DFT results

| compound | space group | case | method | isomer shift at Sb nuclei (InSb standard) [mm/s] | quadrupole coupling eQV_zz at the Sb site [mm/s] | antimony electric field gradient (Vzz) [×10²¹ V/m²] | Sb quadrupolar asymmetry parameter ηQ |
|---|---|---|---|---|---|---|---|
| tetragonal Ni7GeSb2P2 | I4/mmm | Sb-121 Mossbauer data | r2SCAN | -0.69 | -2.03 | 4.64 | 0.00 |
| tetragonal NiIrSb | P4/nmm | Sb-121 Mossbauer data | r2SCAN | 3.43 | 3.56 | -8.12 | 0.00 |
| monoclinic Ba3SbAs | P2_1/c | Sb-121 Mossbauer data | r2SCAN+rVV10 | 1.13 | 1.51 | -3.44 | 0.64 |
| monoclinic NaSbO2F2 | P2_1/c | Sb-121 Mossbauer data | r2SCAN | 8.89 | 3.83 | -8.73 | 0.68 |
| monoclinic La3SbAsN | P2_1/m | Sb-121 Mossbauer data | r2SCAN+rVV10 | 1.04 | -4.93 | 11.2 | 0.15 |
| Ce2Sb | I4/mmm | 121Sb Mössbauer spectrum | r2SCAN+rVV10 | 1.50 | -0.88 | 2.00 | 0.00 |
| orthorhombic RbK2AlSb2 | Ibam | Sb-121 Mossbauer data | r2SCAN+rVV10 | 0.89 | 7.07 | -16.1 | 0.38 |
| orthorhombic Sr4SbS2 | Cmcm | Sb-121 Mossbauer data | r2SCAN+rVV10 | 1.32 | 6.69 | -15.3 | 0.57 |
| tetragonal ZnInSb2 | I-42d | Sb-121 Mossbauer data | r2SCAN+rVV10 | -0.09 | 2.98 | -6.79 | 0.65 |
| triclinic Ag5Au4Sb | P-1 | Sb-121 Mossbauer data | r2SCAN | -2.39 | 2.62 | 5.98 | 1 |
| AuSbI4 | C2/c | 121Sb Mössbauer spectrum | r2SCAN+rVV10 | -8.34 | -0.67 | 1.52 | 0.05 |
| trigonal SrCaAu2Sb2 | P-3m1 | Sb-121 Mossbauer data | r2SCAN+rVV10 | 1.47 | 9.11 | -20.8 | 0.00 |
| BaGeSb | P-6m2 | 121Sb Mössbauer spectrum | r2SCAN+rVV10 | -1.46 | 10.25 | -23.4 | 0.00 |
| orthorhombic CsNaPtSb2 | Cmcm | Sb-121 Mossbauer data | r2SCAN+rVV10 | 0.03 | -9.38 | 21.4 | 0.29 |
| monoclinic CdGaSbO5 | C2/c | Sb-121 Mossbauer data | r2SCAN | 8.51 | 1.78 | -4.07 | 0.49 |
| orthorhombic Mn5Rh6Sb | Immm | Sb-121 Mossbauer data | r2SCAN | 3.22 | -0.41 | 0.94 | 0.16 |
| hexagonal Y10Al3Sb3 | P-62m | Sb-121 Mossbauer data | r2SCAN | 1.54 | -4.43 | 10.1 | 0.26 |
| tetragonal Sc2Hf2BiSb | I4mm | Sb-121 Mossbauer data | r2SCAN | 2.23 | 0.53 | -1.20 | 0.00 |
| Ca2MgSbN | P4/mmm | 121Sb Mössbauer spectrum | r2SCAN | 1.60 | 6.85 | -15.6 | 0.00 |
| hexagonal YAuSb | P6_3/mmc | Sb-121 Mossbauer data | r2SCAN | 1.51 | 3.56 | -8.12 | 0.00 |
| tetragonal HfZr2Ni4Bi2Sb2 | I-42m | Sb-121 Mossbauer data | r2SCAN | 2.26 | 3.40 | -7.76 | 0.78 |
| orthorhombic LiSbOS | Pca2_1 | Sb-121 Mossbauer data | r2SCAN+rVV10 | -3.69 | 14.88 | -33.9 | 0.42 |
| hexagonal CaAuSb | P6_3mc | Sb-121 Mossbauer data | r2SCAN | 1.26 | 5.66 | -12.9 | 0.00 |
| trigonal BaLaCu2Sb2 | P-3m1 | Sb-121 Mossbauer data | r2SCAN+rVV10 | 1.89 | 3.04 | -6.94 | 0.00 |
| trigonal Ge2Sb2Se5 | P-3m1 | Sb-121 Mossbauer data | r2SCAN+rVV10 | -7.14 | 0.68 | -1.56 | 0.00 |
| SbP2O6F2 | P-3 | 121Sb Mössbauer spectrum | r2SCAN+rVV10 | -3.52 | -0.14 | 0.31 | 0.00 |
| tetragonal ThPaSbN2 | I4mm | Sb-121 Mossbauer data | r2SCAN | 0.91 | 1.32 | -3.01 | 0.00 |
| rhombohedral Cs4HgSb2 | R-3m | Sb-121 Mossbauer data | r2SCAN+rVV10 | 0.34 | -10.11 | 23.0 | 0.00 |
| Ba3Pd4Bi2Sb2 | P-3m1 | 121Sb Mössbauer spectrum | r2SCAN+rVV10 | 1.40 | 6.59 | -15.0 | 0.00 |
| tetragonal Sc5AlSb2 | I4/mcm | Sb-121 Mossbauer data | r2SCAN | 1.82 | 4.94 | -11.3 | 0.87 |
| Y2NiSb | Amm2 | 121Sb Mössbauer spectrum | r2SCAN | 2.00 | 2.80 | -6.39 | 0.28 |
| rhombohedral Hf3SbS8 | R-3m | Sb-121 Mossbauer data | r2SCAN+rVV10 | -2.82 | 1.54 | -3.51 | 0.00 |